Calculations on thermal ALD of Ir on Ir(100) from Ir(acac)(CO)2, then HCOOH (doses: 10 Pa for 2 s then 100 Pa for 10 s, with 5 s purges, acac: acetylacetonate) with a mean-field microkinetic model on optB88-vdW//rev-vdW-DF2 (worse than guessing on published processes) (remark: this model missed its lab check; the model has no sink for the precursor's carbon, so any that stays limits growth; self-limited growth, with solid C favoured) yield a net growth per cycle of iridium at a deposition temperature of 300 °C of 2.5 atoms/nm² and a net growth per cycle of iridium at a deposition temperature of 400 °C of 2.5 atoms/nm².